formula & symmetry & system & theory & remark & result \\
\hline
4H-silicon carbide & - & (Al$_{Si}$ + Va$_{C}$) complex, h site of C, k site of Si, net magnetization 0 μB in the +1 charge state and 1 μB in the 0 charge state, +1 charge state in a metastable structure & r2SCAN + one-dimensional multiphonon theory with HSE06 coupling & other routes probably dominate; such values missed their lab check badly, and real capture can be far faster & direct multiphonon capture cross-section at 300 K (hole capture at charge 0) 1.4e-20 cm² \\
α-alumina & R$\bar{3}$c & C$_{Al}$ defect, total magnetization (μB): 1 for q = 0, 0 for q = -1 & r2SCAN + one-dimensional multiphonon theory with HSE06 coupling & it has rearranged away from the named sites; depends on where the coupling is taken; such values missed their lab check badly, and real capture can be far faster & direct multiphonon capture cross-section at 300 K (electron capture at charge 0) 3e-14 cm² \\
ZrSiO$_4$ (zirconium silicate) & I4$_1$/amd & H$_{i}$ defect, net spin moment: 1 μB for charge 0, 0 μB for charge -1, metastable defect configuration for charge 0 & DD-r2SCAN + one-dimensional multiphonon theory with HSE06 coupling & one charge is never the lowest (negative U); one vibration describes it poorly; such values missed their lab check badly, and real capture can be far faster & direct multiphonon capture cross-section at 300 K (electron capture at charge 0) 1.1e-15 cm² \\
InGaZnO4 & P2/m & Li on Zn's site next to N on O's site, with its cations ordered, on the O site with 2 Ga + 2 Zn neighbours at a mean 2.03 Å, net spin 1 μB at charge +1 and 0 μB at charge 0 & HSE06 + one-dimensional multiphonon theory & one charge is never the lowest (negative U); from an extrapolated curve; such values missed their lab check badly, and real capture can be far faster & direct multiphonon capture cross-section at 300 K (hole capture at charge 0) 9.5e-15 cm²; direct multiphonon capture cross-section at 150 K (hole capture at charge 0) 1.2e-14 cm²; direct multiphonon capture cross-section at 450 K (hole capture at charge 0) 8e-15 cm²; direct multiphonon capture coefficient at 300 K (hole capture at charge 0) 7.7e-08 cm³/s; activation energy of the capture cross-section near 300 K (hole capture at charge 0) -0.01 eV \\
bixbyite indium oxide & - & Se$_{O}$ defect, total magnetization (μB): 0 for q = +2, 1 for q = +1 & DD-r2SCAN + one-dimensional multiphonon theory with HSE06 coupling & one charge is never the lowest (negative U); from an extrapolated curve; other routes probably dominate; such values missed their lab check badly, and real capture can be far faster & direct multiphonon capture cross-section at 300 K (electron capture at charge +2) 7.7e-17 cm² \\
monoclinic HfO2 & P21/c & N on O's site next to N on O's site, on the O site with 3 Hf neighbours at a mean 2.08 Å and the O site with 3 Hf neighbours at a mean 2.08 Å, net spin 1 μB at charge +1 and 0 μB at charge 0 & HISS + one-dimensional multiphonon theory with HSE06 coupling & it has rearranged away from the named sites; one charge is never the lowest (negative U); the host also self-traps holes; from an extrapolated curve; depends on where the coupling is taken; such values missed their lab check badly, and real capture can be far faster & direct multiphonon capture cross-section at 300 K (hole capture at charge 0) 2.8e-22 cm² \\
diamond cubic Si & Fd-3m & C on Si's site next to C on Si's site, net spin 0 μB at charge 0 and 1 μB at charge -1 & HISS + one-dimensional multiphonon theory with HSE06 coupling & the spin is unsure; may be a broken-symmetry spin state; the pair isn't bound at some charges; from an extrapolated curve; other routes probably dominate; such values missed their lab check badly, and real capture can be far faster & direct multiphonon capture cross-section at 300 K (hole capture at charge -1) 5e-20 cm² \\
α-quartz silica & P3$_2$21 & (N$_{O}$ + F$_{i}$) complex, total magnetization (μB): 1 for q = -1, 0 for q = -2 & HSE06 + one-dimensional multiphonon theory & it has rearranged away from the named sites; the pair isn't bound at some charges; one vibration describes it poorly; the repulsion is overstated; depends on where the coupling is taken; such values missed their lab check badly, and real capture can be far faster & direct multiphonon capture cross-section at 300 K (electron capture at charge -1) 6.3e-20 cm²; direct multiphonon capture cross-section at 150 K (electron capture at charge -1) 2.4e-21 cm²; direct multiphonon capture cross-section at 450 K (electron capture at charge -1) 3.3e-19 cm²; direct multiphonon capture coefficient at 300 K (electron capture at charge -1) 1e-12 cm³/s; activation energy of the capture cross-section near 300 K (electron capture at charge -1) 0.11 eV \\